Compound	Case	Theory	Remark	Result
SiH2(NMe2)2 adsorbed on bare CoSi2(111), ending in a Si-Co-Si trilayer	0.91 intact molecules per nm²	rev-vdW-DF2	partly dissociated, with a bond stretched by over 18%	length of the shortest adsorbate-to-surface Si-Co bond 2.37 angstrom
SiHCH3 adsorbed on Co(0001)	-	rev-vdW-DF2	-	d(Si_ads–Co_surf), shortest 2.20 angstrom; d(H_ads–Co_surf), shortest 1.54 angstrom; carbon–hydrogen bond length in the adsorbate 1.10 angstrom; carbon–silicon bond length in the adsorbate 1.87 angstrom; silicon–hydrogen bond length in the adsorbate 1.89 angstrom